Computed values

RPBE run on Ti substituting for Co at the symmetric Σ3 [11̄0] tilt grain boundary with (112) boundary plane in fluorite CoSi₂, solute concentration at the boundary of 1 atom/1.04 nm² (remark: not checked against measurements) finished: segregation energy from its most stable form, off the lattice sites beside an empty Co site, in bulk CoSi2 (negative if bound) (most stable site) = -0.52 eV